## AlGeAsO₄ (P1̄, no. 2), NSP calculation
r2SCAN+rVV10 results
density: 4.63 g/cm3
E_coh: 5.16 eV atom⁻¹
N(EF): 0.011 per eV per atom

## SrCrN₂ (I4̄2d, no. 122)
DFT (r2SCAN) results
density: 4.87 g/cm3
decomposition energy ΔEd (compound minus competing phases): 183 meV atom⁻¹
E_coh: 4.57 eV atom⁻¹